DFT results

Task: estimate the MACE-MPA-0 (machine-learned potential) result for Pb$_4$SSe$_2$Te (space group P4/mmm).
Answer: Hill-averaged shear modulus G$_H$ 20.12 GPa, E$_{Hill}$ 52.10 GPa, elastic constant C$_{11}$ 68.38 GPa, elastic constant C$_{12}$ 40.23 GPa, elastic constant C$_{13}$ 17.03 GPa and elastic constant C$_{33}$ 94.89 GPa

Task: estimate the AM05 result for Li2O (space group Pnma) (-1.5% biaxial strain in the (100) plane).
Answer: calculated E$_g$ (direct) 6.064 eV

Task: estimate the r2SCAN result for Sc$_4$ZrAg (space group P4/mmm) (+2.4% biaxial strain in the (001) plane).
Answer: DOS within ~0.2 eV of E$_F$ 1.397 states/eV per atom, E(ε) − E(0) 5.788 meV atom⁻¹ and mean in-plane stress (negative in compression) 1.674 GPa

Q: What does PET-OMat-S (machine-learned potential) give for WCrNi (space group Imma)?
A: The lowest Γ-point phonon frequency excluding acoustic modes (imaginary reported as negative) is 67.41 cm⁻¹.

Task: estimate the HSE06 result for SmPt2Zn2 (space group P4/mmm) (+1.6% biaxial strain in (110), no Poisson relaxation).
Answer: calculated band gap 0.00 eV

Task: estimate the r2SCAN result for Nb2SbO7F (space group Cmmm) (-1.5% biaxial strain in the (001) plane) (remark: doubtful).
Answer: electron band mass 0.37 m0

Task: estimate the rev-vdW-DF2 result for SrBi$_2$O$_4$ (space group C2/m).
Answer: electron band mass 0.45 m0

Task: estimate the r2SCAN+D3(BJ) result for Al$_2$Si$_4$Se$_{11}$ (space group P$\bar{1}$).
Answer: electron band mass 0.68 m0

Task: estimate the mBEEF result for Fe$_7$Mo$_6$ (space group R$\bar{3}$m) (remark: doubtful: it includes the strain energy of another functional's geometry).
Answer: formation energy 0.11 eV/atom

Task: estimate the r2SCAN result for CuAuSn (space group I4/mmm).
Answer: V/N 18.1 Å³/atom

Q: What does PET-MAD-S 1.6 (machine-learned potential) give for Rb$_2$CuPo$_2$ (space group Ibam) (+1% biaxial strain in the (001) plane)?
A: The V/N is 40.2 Å³/atom.

Q: What does HSE06 give for VMo$_2$TaSe$_8$ (space group P3m1) (+1.5% uniaxial strain along [11-20], other dimensions held)?
A: The magnetic moment per atom is 0.13 μ_B/atom.